DFT results

ωB97M-V//r²SCAN+rVV10 gives CoCp(CO)2 adsorbed on aminated monoclinic HfO2(001), with 3.8 bridging NH2 and 3.8 bridging OH per nm² (coverage 0.95 per nm², reacted: CoC7H7NO2 (with NH2 from the surface, on Hf)) (remark: not checked against measurements; the surface is metastable, as it has a lower form; other products may be lower) a reactive adsorption energy from the gas (negative if exothermic) of -0.75 eV. PBEsol gives randomly placed In atoms on Ru sites in RuAl in Pm-3m (2.8 per 100 lattice sites, or 6% of the Ru sites) a density of states at the Fermi level of 0.71 states/(eV atom). r²SCAN + T-matrix and Boltzmann transport gives Bᵢ in rhombohedral indium gallium zinc oxide in R3m, #160 (ordered model, charge +3, no free-carrier scattering, 1e20 defects/cm³, averaged over directions) (remark: this method missed its lab check on dopants that give free carriers; the defect's scattering is probably a little low; the real, disordered material conducts heat much less well) a lattice thermal conductivity at 300 K (free paths limited by boundaries to 20 nm) of 4.19 W/(m K), a lattice thermal conductivity at 300 K (free paths limited by boundaries to 100 nm) of 6.17 W/(m K) and a lattice thermal conductivity at 300 K (free paths limited by boundaries to 1000 nm) of 9.36 W/(m K). RPBE//rev-vdW-DF2 gives the reaction SiH₂OH* → SiH₂* + OH* on Mo/Si-terminated tetragonal MoSi₂(110) an activation barrier from the adsorbed reactant of 0.81 eV.